First-principles data

| formula | symmetry | functional | energy of formation [eV/atom] |
|---|---|---|---|
| Ti2ZrSrO7 | C2, No. 5 | DFT-PBEsol | -3.21 |